DFT results

clean (-111)-oriented monoclinic ZrO2 surface, surface Zr atom (bonded to 6 O, and to C of the adsorbate; 0.8 Å below the adsorbate-free surface's top heavy atom) beside intact adsorbed AlEt3, surface coverage 0.75 nm⁻²; PBEsol ΔSCF on r2SCAN+rVV10 geometries (remark: its lab check passed, but had no case like this; less sure for a transition metal in a compound); binding energy offset of the zirconium 3d5/2 photoemission peak from the substrate's own peak -0.03 eV